A surface Si atom (bonded to 3 Si, and to C of the adsorbate; 0.2 Å below the adsorbate-free surface's top heavy atom) beside reacted AlEt3 (split into C4H10Al (on Si) and C2H5 (on Si)) on clean (100) surface of silicon with p(2×2) ordering of buckled dimers (θ = 0.85 nm⁻²) was studied in HSE06 ΔSCF on r2SCAN+rVV10 geometries (remark: its lab check passed, but had no case like this; other products may be lower), where its Si 2p3/2 core-electron binding energy (CEBE) from the adsorbate-free substrate's vacuum level on a scale anchored to one measured line equals 104.46 eV and its Si 2p3/2 binding energy shift relative to the substrate peak equals 0.17 eV.